DFT results

| formula | space group | functional | result |
|---|---|---|---|
| chalcopyrite MgSiP<sub>2</sub> | - | r2SCAN | incompressibility 80 GPa |
| LiAlF<sub>4</sub> | Cmmm | r2SCAN | calculated min. direct gap 8.760 eV |
| Sn<sub>2</sub>SiGe<sub>3</sub> | Cm | PBEsol | electronic density of states near the Fermi level (within about 0.2 eV) 0.028 states/eV per atom; G<sub>VRH</sub> 38.01 GPa; Young's modulus (Voigt–Reuss–Hill average) 94.08 GPa; VRH Poisson's ratio 0.238; Vickers hardness (empirical model) 5.739 GPa; longitudinal wave velocity of the polycrystalline aggregate 4.628 km/s |
| Ti<sub>2</sub>SnN | R-3m | PET-MAD-S 1.6 (machine-learned potential) | lowest zone-center optical phonon frequency (negative if imaginary) 83.33 cm^-1 |